Simulation summary

Within DFT (PBEsol), the (11-20) surface of Mg3HgSTe3 in P3m1 (8.9 Å film) is found to have a mean nearest-neighbor separation of 2.618 angstrom, a slab thickness between the outermost nuclei of 7.437 angstrom and a minimum distance between any two atoms of 2.353 angstrom.
Within GFN1-xTB (tight binding), SnSi5C6 in C2 is found to have a theoretical maximum gap around the Fermi energy of 1.965 eV and a theoretical energy separation between the highest filled and lowest empty states of 1.965 eV.
Within PW91, a (100) slab of Ga2AlNP2 in Imm2 (3.6 Å thin film) is found to have a CBM depth below vacuum of 3.97 eV.
Within DFT (PBE), As substituting for Sn in RuSn2 in I4/mcm (6.25% As) is found to have a near-Fermi-level density of states (DOS, window half-width ≈ 0.4 eV) of 0.585 states/eV per atom.
Within r2SCAN meta-GGA, Zn substituting for Ga in AlGa2As3 in Imm2 (1 in 10) (remark: doubtful: it includes the strain energy of another functional's geometry) is found to have a substitution energy of 0.89 eV.
Within DFT (PBEsol), W_Re in ThReB4 in Cmmm (sublattice concentration 1/4) is found to have a near-Fermi-level density of states (DOS, window half-width ≈ 0.4 eV) of 0.317 states/eV per atom.
A (11-20) slab of BaAlSiH in P3m1 (10.8 Å thin film) was studied in r2SCAN meta-GGA (remark: doubtful: it includes the strain energy of another functional's geometry), where its E_surf equals 0.84 J m-2.
Within HSE06@PBE, 3R-MoTe2 is found to have a theoretical band-gap energy of 1.11 eV. As measured, MoTe2 (2H, P63/mmc) has a band gap of 1.0 eV.
TiTaNbC3 in I4mm was studied in PET-MAD-S 1.6 (machine-learned potential), where its K_0 equals 244 GPa.
Within DFT (PBEsol), neutral Cd_Zn (site 3 of 3) in CdZnO2 in P3m1 (36-atom supercell) is found to have a theoretical energy separation between the highest filled and lowest empty states of 0.000 eV.
Cr_Ge (4-fold site) in Sn3Ge3N8 in R-3m (sublattice concentration 1/6) was studied in DFT-LDA (remark: doubtful), where its net spin magnetic moment per cell equals 0.259 μB and its highest spin magnetic moment among all atomic sites equals 0.300 μB.
An atomically thin sheet of GeSb2Se4 in R3m (1-layer) was studied in rev-vdW-DF2 (remark: doubtful), where its CBM depth below vacuum equals 4.98 eV.